{"formula": "MgInAsSe", "sg": "R3m", "xc": "DFT-HSE06", "computed bandgap [eV]": 1.29}
{"formula": "tetragonal V₂O₅ (vanadium pentoxide)", "sg": "P4", "xc": "r²SCAN+rVV10", "computed bandgap [eV]": 1.55, "measured": "V2O5 (Pmmn): band gap = 2.34 eV"}
{"formula": "tetragonal HgCu₂SiSe₄", "sg": "I4̄2m", "xc": "DFT-HSE06", "computed bandgap [eV]": 0.93}
{"formula": "monoclinic Ga₂NiLa", "sg": "C2/m", "xc": "DFT-r2SCAN", "computed bandgap [eV]": 0.00}